| formula | space group | case | theory | result |
|---|---|---|---|---|
| As1 Mg2 P2 Sb1 Si2 | P1 | - | PBEsol | bulk modulus 63 GPa |
| Ba1 Pt1 Si3 | I4mm | - | r2SCAN+SOC | energy of formation -0.64 eV per atom |
| Ge1 Ni2 Pd1 Pt1 Si1 | P4mm | uniaxial strain ε = -2.4% along [110] | r2SCAN | lowest optical phonon at the zone centre (negative if imaginary) 85.89 cm⁻¹ |
| As1 N2 Sb1 V4 | P-6m2 | - | LAK | volume 12.8 Å³ per atom |
| Mg2 O6 Sc1 W1 | R3 | - | PBEsol | bulk modulus 170 GPa |
| B1 Cu1 Hg1 Se4 Zn1 | I-4 | - | MACE-MPA-0 (machine-learned potential) | lowest optical phonon at the zone centre (negative if imaginary) 39.86 cm⁻¹ |
| Co4 Mo1 Ti5 | P4/mmm | - | HSE06 | energy of formation -0.09 eV per atom |
| Au1 Cu1 | I41/amd | - | PBEsol | density of states within about 0.2 eV of the Fermi level 0.299 states/eV per atom; mean Fermi velocity 10.26 10⁵ m/s |